{"formula": "Br3 I3 Na2 Re1", "case": "nanosheet", "xc": "hybrid DFT (HSE06)", "maximum spin magnetic moment on a single atom [μB]": 2.663}